Crystal, Space group, Case, Theory, Remark, Result, experimental value
Sn on InGaAs2(001), -, -, r2SCAN with HSE06 band edges, this method failed a lab check: a barrier's change between two contacts on one III–V crystal; this method failed a lab check: a barrier's change between two nitrides or other such compounds on Si or Ge, Schottky barrier height for electrons 0.01 eV; Schottky barrier height for holes 0.51 eV, -
LaNi2Pt, R-3m, -, DFT (r2SCAN), -, La-site Vzz -7.38 ×10²¹ V/m²; magnitude of CQ(La) 36.8 MHz; highest La NQR frequency 7.88 MHz, -
rock-salt samarium monosulfide, #225, 4f states included as valence states, DFT (PBEsol), -, calculated bandgap energy 0.00 eV, "band gap 0.2 eV (semiconducting, 4f-5d separation)"
a-Ti0.7Hf0.3O1.71N0.19/4H-SiC stack, -, -, DFT (r2SCAN), a learned potential made the glass, density of the dielectric 5.169 g/cm^3; ε∞ of the gate dielectric 4.882, -
AlGaF6, #148, substitutional Pm impurity at the Ga site, r2SCAN with HSE06 band edges, further charges may be stable; 4f levels left out, (0/-2) thermodynamic transition level below the conduction band edge 0.06 eV, -
Ga5FeSc3, #38, -, r2SCAN + SOC, -, MAE/V 0.12 MJ/m³; magnetic anisotropy ΔE 0.11 meV per magnetic atom, -
Zn3Ir2Ca3, #62, 193Ir Mössbauer spectrum, DFT (r2SCAN), -, quadrupole splitting (QS) at the Ir site 1.82 mm/s; Ir-site Vzz 10.2 ×10²¹ V/m²; ηQ(Ir) 0.98, -
La3Si3Cl2, #12, electrons, HSE06 + SOC, -, peak thermoelectric power factor per relaxation time at 600 K 0.96 ×10¹⁰ W/(m K² s); peak thermoelectric power factor per relaxation time at 900 K 3.2 ×10¹⁰ W/(m K² s), -